amorphous germanium lead oxide (Pb/(Ge+Pb) = 0.22)
functional: r2SCAN+rVV10
remark: a learned potential made the glass
specific heat capacity in the harmonic approximation at 100 K: 0.184 kJ/(kg K)
specific heat capacity in the harmonic approximation at 150 K: 0.255 kJ/(kg K)
specific heat capacity in the harmonic approximation at 200 K: 0.310 kJ/(kg K)
specific heat capacity in the harmonic approximation at 250 K: 0.352 kJ/(kg K)
specific heat capacity in the harmonic approximation at 300 K: 0.386 kJ/(kg K)
specific heat capacity in the harmonic approximation at 400 K: 0.433 kJ/(kg K)